First-principles data

In$_{2}$GeSiO$_{7}$ (Cm)
functional: MACE-MPA-0 (machine-learned potential)
compression modulus: 129 GPa

Al$_{2}$GaSb$_{3}$ (P3m1)
functional: HSE06@PBE
theoretical E$_{g}$ (direct): 1.126 eV

InScSe$_{2}$Te (R3m)
functional: GGA-PBE
remark: doubtful: it includes the strain energy of another functional's geometry
enthalpy of formation: -0.93 eV atom⁻¹

Bi$_{2}$Co$_{2}$BaO (P4/mmm)
functional: MACE-MPA-0 (machine-learned potential)
average volume per atom: 24.7 Å3/atom

RuLaBa$_{2}$O$_{6}$ (P$\bar{1}$), +2% uniaxial strain along [100], other dimensions held
functional: WC
net magnetic moment μ: 0.30 μB/atom

Sn$_{3}$PbS$_{4}$ (R$\bar{3}$m), at 6 GPa
functional: GGA-PBE
volumetric strain: -8.838 %

NiPtFe$_{2}$ (R$\bar{3}$m)
functional: GGA-PBEsol
average Fermi velocity: 3.527 10⁵ m/s
maximum site-projected spin moment: 2.701 μ_B

caesium hexachloroplatinate (Fm$\bar{3}$m), +1.5% uniaxial strain along [001]
functional: r²SCAN
strain energy: 0.312 meV/atom
uniaxial stress (tension positive): 0.219 GPa

NiTe$_{2}$V$_{2}$O$_{10}$ (P$\bar{1}$)
functional: PBE+U
net magnetic moment μ: 0.13 μB/atom

molybdenum mononitride (P6$_{3}$/mmc)
functional: r²SCAN
ρ: 9.141 g/cm3
average distance from each atom to its closest neighbor: 2.156 Å
unit cell dimension a: 2.846 Å
c-axis length: 11.39 Å
shortest Mo–X distance (X any atom): 2.137 Å
experiment: MoN (hexagonal): density = 9.2 g/cm³ (298 K)

Ge$_{3}$Si$_{5}$ (P3m1), -1.5% biaxial strain in the (0001) plane, other dimensions held
functional: WC
theoretical E$_{g}$ (direct): 0.708 eV

Cu$_{2}$SbNi$_{3}$O$_{8}$ (P6$_{3}$mc)
functional: PBE+U
unit cell dimension a: 5.949 Å
c-axis length: 9.902 Å

ZrHfN$_{2}$ (P$\bar{6}$m2), -1% uniaxial strain along [0001]
functional: GGA-PBEsol
density of states within about 0.4 eV of the Fermi energy: 0.245 states/eV per atom
strain energy: 1.849 meV/atom
uniaxial stress (tension positive): -5.213 GPa

Pb2SeTe (Pm), +3% biaxial strain in the (010) plane
functional: MS2
average volume per atom: 32.2 Å3/atom

VPtNi (Pmmm)
functional: DFT-LDA
density of states within about 0.2 eV of the Fermi energy: 0.808 states/eV per atom

GaInAsSb (R3m)
functional: PET-MAD-S 1.6 (machine-learned potential)
average volume per atom: 28.8 Å3/atom